RbCdInBr6 in P312 by PBEsol -> mean electron mass 0.49 m_e
Te2SeO7 in Pmn21 by r2SCAN+D3(BJ) -> mean electron mass 1.22 m_e
Pb2Cl5F in I4mm by HSE06 -> mean electron mass 0.38 m_e
InSbO3 in R-3 by HSE06+D3(BJ) (remark: doubtful) -> mean electron mass 1.27 m_e
SnPtS2Se2 in C2/m by mTASK -> mean electron mass 0.69 m_e
AgIBr2 in C2/m by r2SCAN+D4 (remark: doubtful) -> mean electron mass 0.44 m_e
NaTl2AlF6 in Fm-3m by r²SCAN -> mean electron mass 0.47 m_e
Cs2KNaAu2As2 in Pm by PBEsol -> mean electron mass 0.41 m_e
Mg2PbSiP4 in I-4 by r2SCAN+D3(BJ) -> mean electron mass 0.35 m_e
ordered K0.5Na0.25Li0.25AgI2 in P222 by r2SCAN+rVV10 -> mean electron mass 0.46 m_e
Rb2TlFeO4 in I-4 by r²SCAN (remark: not the ground state) -> mean electron mass 0.31 m_e
ordered Cd0.2Zn0.8S0.4Se0.6 in R3m by optB86b-vdW -> mean electron mass 0.11 m_e
NaAlP2Se6 in C2 by r2SCAN+D3(BJ) -> mean electron mass 0.34 m_e
ordered Mg0.25Hg0.25Zn0.5S in Cm by vdW-DF-C09 -> mean electron mass 0.15 m_e
Na5HCl3F in Cm by r²SCAN -> mean electron mass 0.73 m_e
BiIn3S6 in P21/m by PBEsol -> mean electron mass 0.39 m_e
ordered Sn2.5Si0.5N4 in R-3m by AM05 -> mean electron mass 0.13 m_e
BaH2TeO2F4 in Pmn21 by r2SCAN+D3(BJ)-ATM (remark: doubtful) -> mean electron mass 2.31 m_e
Sb2TaVO8 in Cm by PBEsol -> mean electron mass 2.05 m_e
Zn3SeTe2 in P63mc by LDA -> mean electron mass 0.08 m_e
HfSn2GeO8 in Immm by PBEsol -> mean electron mass 0.26 m_e
LiZr2N3 in P-3m1 by PBEsol (remark: doubtful: it relaxed to a cell whose proportions differ from the given one's by over 8%) -> mean electron mass 0.68 m_e
ordered K0.4Li0.6Br in C2/m by r²SCAN -> mean electron mass 0.37 m_e
MgZn2SnSe4 in I-42m by PBEsol -> mean electron mass 0.31 m_e